- cubic KTlF3 (Fm-3m, no. 225): DFT-PBE cell volume per atom 21.9 Å^3/atom
- YSi2TaO8 (I-4m2), neutral O vacancy (site 1 of 2), 36-atom cell: HSEsol calculated widest band gap in the vicinity of the Fermi level 2.833 eV, calculated occupied-unoccupied gap 2.833 eV
- rhombohedral SnSi13 (R3, no. 146), neutral Xe at an interstitial site, 42-atom simulation cell, Si-rich chemical potentials: SevenNet-l3i5 (machine-learned potential) formation enthalpy 6.47 eV
- trigonal Ga2Al4PAs5 (P3m1, no. 156): vdW-DF-cx (remark: doubtful: it includes the strain energy of another functional's geometry) E_f -0.44 eV per atom
- monoclinic Ag10SbPS8 (Cm, no. 8): DFT-r2SCAN cell volume per atom 20.8 Å^3/atom
- (110) B1 CaTe surface, 11.1 Å thick: DFT (LDA) VBM depth below vacuum 4.06 eV
- (001) monoclinic WGeSi surface (C2/m, no. 12), 18.1 Å thick: DFT-PBEsol surface energy γ 1.58 J/m^2
- hexagonal Sr2Br3I (P-6m2, no. 187): DFT (LDA) cell volume per atom 45.4 Å^3/atom
- hexagonal WSeTe (P6_3mc, no. 186), two-dimensional (2D) nanosheet, number of layers: 2: HSE06@PBE (remark: doubtful) CBM depth below vacuum 4.15 eV
- monoclinic Zn2Ge2AsP3 (C2, no. 5): DFT-PBE polycrystalline longitudinal sound velocity 5.497 km s⁻¹, polycrystalline shear wave velocity 3.245 km s⁻¹, Debye temperature from elastic wave velocities 386.8 K
- GeSiP2 (Cm), sheet, 3 layers: PBE+D3 calculated bandgap 0.54 eV
- (010) monoclinic Mg3CdO4 surface (C2/m, no. 12), 6.2 Å thick: DFT-PBEsol VBM depth below vacuum 4.48 eV
- trigonal In2CO (P3m1, no. 156): DFT-PBE C33 120.7 GPa, C44 37.75 GPa
- Mg5Cd (C2/m): DFT-PBE incompressibility 39 GPa
- SnGe (Imm2), (010) surface, 21.5 Å film, hydrogen-capped: DFT-PBEsol E_vac − EF 4.48 eV
- tetragonal BaCaTi2O6 (P4mm, no. 99): RPBE calculated widest band gap in the vicinity of the Fermi level 1.651 eV, calculated occupied-unoccupied gap 1.651 eV
- alpha-cristobalite SiO2 (P4_32_12, no. 96): HSE06@PBE calculated bandgap 7.26 eV [experimental value: SiO2 (phase not stated): band gap = 9.0 eV (300 K)]
- orthorhombic Hf2TaNbN4 (Pmm2, no. 25): DFT-PBEsol a-axis lattice constant 3.028 Å, unit-cell edge length b 5.453 Å, c-axis lattice parameter 5.259 Å, mass density 13.14 g/cm³, average nearest-neighbor distance ⟨dNN⟩ 2.206 Å, average distance d_avg from Ta to the 6 nearest atoms 2.200 Å
- B6P (R-3m), Se substituting for P, 1 in 4: DFT-r2SCAN total magnetic moment per cell 0.998 Bohr magnetons, maximum spin magnetic moment on a single atom 0.335 Bohr magnetons
- (001) monoclinic ZrNF surface (P2_1/c, no. 14), 10.6 Å thick: DFT-PBEsol average nearest-neighbor distance ⟨dNN⟩ 2.071 Å, slab thickness between the outermost nuclei 9.873 Å, minimum interatomic distance 1.868 Å
- (100) orthorhombic ZnGeN2 surface (Pna2_1, no. 33), 5.4 Å thick: DFT-PBE VBM depth below vacuum 5.46 eV
- tetragonal SrCa6Pb (P4/mmm, no. 123), neutral missing Pb atom, supercell size: 32 atoms: DFT-PBE electronic density of states near the Fermi level (within about 0.4 eV) 0.918 states/eV per atom
- cubic PdSi (P2_13, no. 198), Ge atom occupying a Si lattice site, 1-in-16 replacement: r2SCAN+rVV10 (remark: doubtful: it includes the strain energy of another functional's geometry) substitution energy 0.03 eV
- (111) fluorite CdF2 surface (Fm-3m, no. 225), 15.6 Å thick: DFT-r2SCAN average nearest-neighbor distance ⟨dNN⟩ 2.341 Å, minimum interatomic distance 2.340 Å